Calculated properties

| Crystal | Case | Functional | Remark | Result |
|---|---|---|---|---|
| bare Ru(0001) | reaction [C6H8]H* + RuO4 → [C6H8]ORuO2(OH)* at a full inhibitor layer of 1-hexyne (bound by BuCCH → C6H9* + ½ H2; 6.3 per nm²), 1.57 nm² cell | optB88-vdW//r2SCAN+rVV10 | not checked against measurements | energy of the adsorbed products relative to the separated reactants -1.39 eV |
| amorphous SiO2 film surface with an areal OH density of 4.1/nm² | tricarbonyl(trimethylenemethane)ruthenium adsorbed on a full inhibitor layer of octylphosphonic acid (bound by OctPO3H2 + OH* → PC8H18O3* + H2O; 4.1 per nm²), less one molecule per cell,, lateral cell area: 1.45 nm² | HSE06-D3(BJ)//r2SCAN+rVV10 | not checked against measurements; one patch of a glass that a learned potential made; the reference layer relaxed to a lower form; the slab has a lower form | non-dissociative adsorption energy (negative if bound) -0.54 eV |
| amorphous HfO2 film surface with an areal OH density of 6.7/nm² | Ge2H6 adsorbed, 1.19 nm² supercell, gas pressure 10 Pa | transition-state theory on optB88-vdW//r2SCAN+rVV10 | not checked against measurements; one patch of a glass that a learned potential made | lg θ_eq for molecular adsorption at 250 °C, with no reactions considered -5.6 |
| clean tungsten (110) surface | inhibitor layer of (dimethylamino)dimethyl(3,3,3-trifluoropropyl)silane (bound by SiMe2(C2H4CF3)(NMe2) → SiC6H13NF3* + CH3*), lateral cell area: 1.48 nm² | r2SCAN+rVV10 | this method missed its lab check on layers' densities and losses; this form may be reached only by further steps | saturation uptake per unit area, until sites run out or further molecules gain over 0.7 eV less than the first 1.3 molecules per nm² |